First-principles data

| Compound | Symmetry | Theory | Lowest zone-center optical phonon frequency (negative if imaginary) [cm-1] |
|---|---|---|---|
| monoclinic Sn6AsTe3S2 | C2/m | MACE-MPA-0 (machine-learned potential) | -35.69 |